MgBe2As2 in P-3m1, (11-20) surface, 15.1 Å film | PET-OMAD-S (machine-learned potential) | surface energy: 0.8 J/m²
HfWS₂Te₂ in #156, point defect Sb_Te (next to 3 W), substitution level 1/8 | rVV10 | substitution energy: 0.8 eV